First-principles data

When BaAg2PdF6 (space group C2/m) is calculated with r²SCAN, the average partial charge on silver by Bader partitioning is 0.77 e, the average partial charge on barium by Bader partitioning is 1.72 e, the average partial charge on palladium by Bader partitioning is 1.11 e and the average partial charge on fluorine by Bader partitioning is -0.73 e.
When PdAl2 (space group Pnma) is calculated with r²SCAN, the rigidity modulus is 52.7 GPa, the Young's modulus is 139 GPa, the Poisson's coefficient ν is 0.32, the ρ is 5.94 g/cc, the bulk modulus −V(∂P/∂V) is 115 GPa and the universal anisotropic index is 1.1.
When KF·2H2O (space group Pmc21) is calculated with r2SCAN+rVV10 shifted to the HSE06 gap, the static refractive index n(0) is 1.38, the high-frequency dielectric constant is 1.90, the real refractive index (589 nm) is 1.39, the long-wavelength Δn is 0.006, the optical anisotropy Δn (589 nm) is 0.006 and the Abbe no. is 94. Experimentally, it has a refractive index of 1.35.
We ran r2SCAN+U+rVV10 on CsBaMn2I8 (space group P-3) and found that its V_zz at the Cs nucleus is 0.43 ×10²¹ V/m², its η_Q(Cs) is 0.00, its absolute value of eQV_zz/h at the cesium nucleus is 0.036 MHz, its max. NQR freq. (Cs) is 0.008 MHz, its V_zz at the Ba nucleus is -6.02 ×10²¹ V/m² and its η_Q(Ba) is 0.00.
We ran r2SCAN+rVV10 on Rb2CeAcS4 (space group P2/m) and found that its electron density-of-states effective mass is 7.7 m_0, its effective density of states in the conduction band at 300 K is 5.3e+20 cm^-3, its ΔE to next CB (same spin) is 0.00 eV, its energy of the opposite-spin conduction band minimum above the CBM is 0.14 eV, its DOS effective mass m*_DOS (holes) is 16 m_0 and its effective DOS N_v (T = 300 K) is 1.6e+21 cm^-3.
When antimony(III) oxyfluoride (space group P21/m) is calculated with r2SCAN+rVV10, the ΔH_f is -1.92 eV per atom.
When Y5Rh2Ge (space group I4/mcm) is calculated with r²SCAN, the width of the hyperbolic frequency range is 0.00 eV and the average interband ε₂ between 800 and 2500 nm is 34.
When Sr5Sb3F (space group I4/mcm) is calculated with r2SCAN+rVV10, the in-plane electron effective mass m*_ab is 0.51 m_0 and the effective mass of electrons along the crystallographic c axis is 0.60 m_0.
We ran r2SCAN+rVV10 on Hg2USe2 (space group C2/m) and found that its imaginary dielectric function ε_2 (interband only) at 3 eV is 9.8 and its imaginary dielectric function ε_2 (interband only) at 5 eV is 8.0.
When Ga2(SeO3)3 (space group P63/m) is calculated with r²SCAN, the bulk modulus is 50 GPa.
We ran r²SCAN on Sc4AlN3 (space group P63/mmc) and found that its imaginary dielectric function ε_2 (interband only) at 0.5 eV is 8.3, its imaginary dielectric function ε_2 (interband only) at 0.75 eV is 21, its imaginary dielectric function ε_2 (interband only) at 1 eV is 19, its imaginary dielectric function ε_2 (interband only) at 1.25 eV is 19, its imaginary dielectric function ε_2 (interband only) at 1.5 eV is 13 and its imaginary dielectric function ε_2 (interband only) at 2 eV is 6.9.
When Na3DyBr6 (space group R3) is calculated with r2SCAN+rVV10 shifted to the HSE06 gap, the static refractive index n(0) is 1.75, the high-frequency dielectric constant is 3.06, the real refractive index (589 nm) is 1.78, the long-wavelength Δn is 0.001, the optical anisotropy Δn (589 nm) is 0.001 and the Abbe no. is 32.